Computed values

According to r²SCAN+rVV10, polar orthorhombic Pca2₁ ZrO2 with an O vacancy at the 180° domain wall on (010) (DW type: tetragonal pattern conserved with no polar-layer offset, charge: 0, defect position in nonpolar parent cell: (0.25, 0.25, 0.25), site: 4-fold O, DW area per defect: 54 Å²) (remark: not checked against measurements) has a defect–domain-wall binding energy (positive = attractive) of -0.017 eV and an unsigned energy difference of the defect between the two domains of 0.002 eV.
At the PBEsol on r²SCAN+rVV10 geometries level, Mg in place of Ga paired with Hf in place of Ga at the 180° domain wall on (21-30) in wurtzite GaN (an IDB* with a kink every 2½ cells, whose step moves those kinks, charge 0, defect at (0.333, 0.667, 0) and (-0.667, -0.333, 0) of the non-polar parent's cell, one defect per 87 Å² of wall) (remark: not checked against measurements) shows a defect–domain-wall binding energy (positive = attractive) of 0.128 eV and an unsigned energy difference of the defect between the two domains of 0.000 eV.
According to r²SCAN+rVV10, Mg impurity replacing Hf at the 180° DW on (100) in the polar o-phase (Pca2_1) of Hf0.5Zr0.5O2 (reversed tetragonal distortion with in-register polar layers, layered cation order alternating along c, q = -2, site (0, 0, 0) of the nonpolar parent cell, 51 Å² of wall per defect) (remark: not checked against measurements; the wall slides freely from some places; uncorrected for its images' field, which can attract the wall) has a defect–domain-wall binding energy (positive = attractive) of 0.254 eV.
At the r²SCAN+rVV10 level, Hf_Ti at the 180° (100) domain wall in tetragonal BaTiO3 (coherently strained on SrTiO3, defect in the 0 charge state at (0.5, 0.5, 0.5) of the non-polar reference cell, areal defect density on the wall 1/65 Å⁻²) (remark: not checked against measurements) shows a defect–domain-wall binding energy (positive = attractive) of 0.024 eV.
According to LDA on r²SCAN+rVV10 geometries, Zr impurity replacing Hf at the 180° DW on (010) in the polar o-phase (Pca2_1) of Hf0.5Zr0.5O2 (tetragonal pattern preserved, polar layers aligned, layered cation order alternating along c, ε = -1% biaxial ⊥ polar axis, q = 0, site (0, 0, 0) in the non-polar parent cell, 53 Å² of wall per defect) (remark: not checked against measurements) has a defect–domain-wall binding energy (positive = attractive) of 0.030 eV and an unsigned energy difference of the defect between the two domains of 0.000 eV.
At the r²SCAN+rVV10 level, wurtzite ZnO with Mg on an Zn site paired with a vacant O site at the 180° domain wall on (21-30) (IDB* domain wall, kink-to-kink distance 2½ cells, step carried by the kinks already present, charge 0, two-site defect at (0.333, 0.667, 0) and (-0.333, 0.333, 0) of the nonpolar parent unit cell, planar defect density of 1 per 89 Å² of wall) (remark: not checked against measurements) shows a defect–domain-wall binding energy (positive = attractive) of 0.168 eV and an unsigned energy difference of the defect between the two domains of 0.000 eV.
At the r²SCAN+rVV10 level, wurtzite GaN with P replacing N at the 180° domain wall on (21-30) (IDB* with kinks 2.5 u.c. apart, migration step = shift of the existing kinks, q = 0, A_wall = 87 Å² per defect) (remark: not checked against measurements) shows a defect–domain-wall binding energy (positive = attractive) of 0.033 eV and an unsigned energy difference of the defect between the two domains of 0.000 eV.
At the PBEsol on r²SCAN+rVV10 geometries level, wurtzite AlN with Ti replacing Al at the 180° domain wall on (10-10) (inversion domain boundary of zigzag IDB* type, charge state +1, wall area per defect 185 Å²) (remark: not checked against measurements; uncorrected for its images' field, which can attract the wall) shows a defect–domain-wall binding energy (positive = attractive) of 0.072 eV and an unsigned energy difference of the defect between the two domains of 0.000 eV.
At the PBEsol on r²SCAN+rVV10 geometries level, Fe in place of Ti paired with a vacancy of O at the 180° domain wall on (110) in tetragonal PbTiO3 (with a and b clamped to SrTiO3, charge +1, defect at (0.5, 0.5, 0.5) and (0.5, 0.5, 0) of the non-polar parent's cell, one defect per 91 Å² of wall) (remark: not checked against measurements; the wall slides freely from some places; uncorrected for its images' field, which can attract the wall) shows a defect–domain-wall binding energy (positive = attractive) of 0.169 eV.
According to PBEsol on r²SCAN+rVV10 geometries, Y in place of Ga at the 180° domain wall on (11-20) in wurtzite GaN (the armchair inversion boundary, charge 0, one defect per 114 Å² of wall) (remark: not checked against measurements) has a defect–domain-wall binding energy (positive = attractive) of 0.124 eV and an unsigned energy difference of the defect between the two domains of 0.000 eV.
At the r²SCAN on r²SCAN+rVV10 geometries level, an Si_Hf–V_O pair at the 180° domain wall lying in the (100) plane of the polar o-phase (Pca2₁) of HfO2 (tetragonal distortion reversed and polar layers not offset, charge 0, defect at fractional (0, 0, 0) and (0.25, -0.25, 0.25) of the non-polar parent cell, 3-coordinate O site, areal density one defect per 51 Å² of wall) (remark: not checked against measurements; the defect partly reverses its neighbours; the wall is held partway through a step, so it depends on the defects' spacing) shows a defect–domain-wall binding energy (positive = attractive) of 0.642 eV.
At the r²SCAN on r²SCAN+rVV10 geometries level, La impurity replacing Hf at the 180° DW on (010) in the polar o-phase (Pca2_1) of HfO2 (with the tetragonal pattern reversed and the polar layers in register, which is locally Pbca, at -2% biaxial strain across the polar axis, charge -1, defect at (0, 0, 0) of the non-polar parent's cell, one defect per 52 Å² of wall) (remark: not checked against measurements; uncorrected for its images' field, which can attract the wall) shows a defect–domain-wall binding energy (positive = attractive) of 0.066 eV and an unsigned energy difference of the defect between the two domains of 0.001 eV.